DFT results

We ran r²SCAN+rVV10//rev-vdW-DF2 on MoHO2Br(a) → MoO2Br(a) + H(a) on the Mo(110) facet (remark: the same calculation in rev-vdW-DF2 missed its lab check) and found that its activation barrier from the adsorbed reactant is 0.43 eV.

When the reaction CCHCHCC* → CHCC* + CHC* on Ru(10-15) is calculated with r²SCAN+rVV10//rev-vdW-DF2 (remark: the same calculation in rev-vdW-DF2 missed its lab check), the activation barrier from the adsorbed reactant is 1.07 eV.

We ran rev-vdW-DF2 on the reaction Rh(acac)(CO)* → Rh(acac)* + CO* on Rh(211) (acac: acetylacetonate) (remark: this method missed its lab check) and found that its activation barrier from the adsorbed reactant is 0.32 eV.